Computed values

formula; space group; case; theory; average nearest-neighbor distance [angstrom]; film thickness t from the outermost nuclear positions [angstrom]; minimum atomic pair distance r_min [angstrom]
Ba2PI; R-3m; (11-20) surface, 9.4 Å film; HSE06; 3.164; 7.048; 3.014
(10-10)-oriented Y3Se2 surface; No. 167; 7.9 Å film; PBEsol; 2.724; 6.610; 2.669
Pt2B; Pnnm; (010) surface, 5.6 Å film; r2SCAN; 2.109; 4.428; 2.082
PdNi2Au3Sn6; P-3m1; (10-10) surface, 7.1 Å film; r2SCAN; 2.617; 5.649; 2.569